Sc2Os(001) surface [I4/mmm, #139] | r²SCAN | surface energy 0.82 J/m2